Computed values

BP (F-43m) with 6.25% of the B atoms replaced by C (2.7×10²¹ cm⁻³), periodically doped with neutral impurities, r2SCAN cell parameters from before doping, excluding SOC by r²SCAN (remark: the same calculation in HSE06 missed its lab check) → calculated dopant-induced band-gap change ΔEg between host-derived band edges -0.071 eV